Computed values

hexagonal palladium silicide (Pd2Si) in P-62m, #189, (0001)-plane biaxial strain: -3%, cell clamped out of plane; MACE-MPA-0 (machine-learned potential); energy relative to the unstrained cell: 33.70 meV/atom; mean in-plane stress, positive in tension: -13.54 GPa
trigonal Al3PAsSb in P3m1, #156; PBE+D3; formation energy: -0.4 eV/atom